DFT results

With PET-MAD-S 1.6+D3(BJ) (machine-learned potential), we obtain for Na3LiCl4 (Pm-3m) (remark: doubtful: the cell and its end members may not have kept one structure) an energy of mixing from NaCl and LiCl in the Fm-3m structure of 23.35 meV/atom.